LiCoSO<sub>4</sub>F (P-1), point defect Mn<sub>Co</sub> (site 1 of 2), 1 in 4
functional: r2SCAN+rVV10
substitutional energy: -1.9 eV